| compound | system | method | remark | E⊥ in the film (normal to the film plane, negative if opposing P) [MV/cm] |
|---|---|---|---|---|
| Pca2_1 Hf0.5Zr0.5O2(111) ferroelectric capacitor with Pt(111) electrodes under short-circuit boundary conditions | 6 cation planes thick, ordered alloy, fcc Pt strained to fit the film, abrupt single-domain model, polarization counted from cubic fluorite, with Y in place of all the outermost cations and 1/2 O removed for each outermost cation at its top interface, polarized toward the top interface | r²SCAN+rVV10 | not checked against measurements; an electrode reconstructed | 2.3 |